DFT results

With r2SCAN+D3(BJ), we obtain for AlB2-type MoB2 (+3% biaxial strain in the (11-20) plane, other dimensions held) an electronic density of states near the Fermi level (within about 0.2 eV) of 0.512 states/eV per atom, an average vF of 6.296 10⁵ m/s, an E(ε) − E(0) of 34.37 meV/atom and an average in-plane stress (tensile positive) of 19.86 GPa.

With GGA-PBEsol, we obtain for Ba2CaTcO6 (I4/m) an electronic density of states near the Fermi level (within about 0.2 eV) of 0.506 states/eV per atom.

Calculations on Cu1 Hf1 (Pm-3m) with DFT-LDA yield an electronic density of states near the Fermi level (within about 0.2 eV) of 1.340 states/eV per atom, an average vF of 2.823 10⁵ m/s and a max. atomic spin moment ms of 0.000 μB.

With GGA-PBEsol, we obtain for Nb6GaSn (Pm-3) (on the lattice of Nb6AlGa) an electronic density of states near the Fermi level (within about 0.2 eV) of 1.414 states/eV per atom.

With optB88-vdW, we obtain for Pt2AgIn4 (R-3m) an electronic density of states near the Fermi level (within about 0.2 eV) of 0.420 states/eV per atom.

Calculations on C1 Ge5 Si4 (Imm2) (at 10 GPa) with GGA-PBEsol yield an electronic density of states near the Fermi level (within about 0.2 eV) of 0.094 states/eV per atom.

With HSE, we obtain for Ba1 Co2 Si1 (P63/mmc) (-2.4% biaxial strain in the (0001) plane) an electronic density of states near the Fermi level (within about 0.2 eV) of 0.269 states/eV per atom, an electron spin polarization in an energy window around EF of -12.44 % and a max. atomic spin moment ms of 1.792 μB.

Calculations on Al4 Bi2 S1 Se1 (I-4m2) with HSE yield an electronic density of states near the Fermi level (within about 0.2 eV) of 0.254 states/eV per atom.

With SCAN+rVV10, we obtain for Hf1 N5 Ti2 W2 (R3m) an electronic density of states near the Fermi level (within about 0.2 eV) of 0.462 states/eV per atom.

With GGA-PBEsol, we obtain for O1 Sb1 Se1 (I4/mmm) (on the lattice of SbSO) an electronic density of states near the Fermi level (within about 0.2 eV) of 0.134 states/eV per atom.

Calculations on As4 Ca1 Ir4 La1 (P4/mmm) (+4.5% biaxial strain in the (001) plane, other dimensions held) with EV93 yield an electronic density of states near the Fermi level (within about 0.2 eV) of 0.661 states/eV per atom.

With rVV10, we obtain for Sn1 Te3 (P4/nmm) (started as P21/m) an electronic density of states near the Fermi level (within about 0.2 eV) of 0.508 states/eV per atom and a total energy with respect to the P4/nmm structure of 0.00 meV/atom.